{"formula": "SnGe14Si", "sg": "R3m, no. 160", "case": "neutral vacant germanium site (site 4 of 14), vs. pure elements, 48 atoms/cell", "xc": "r²SCAN", "remark": "doubtful: a label or description may not fit the structure that was computed", "formation energy [eV]": 2.53}
{"formula": "CeCuOTe", "sg": "P4/nmm", "case": "(100) surface, 12.1 Å film", "xc": "PBEsol", "density of states within about 0.2 eV of the Fermi level [states/eV per atom]": 1.689, "spin polarisation near the Fermi level [%]": 96.13, "largest spin moment on one atom [μB]": 0.811}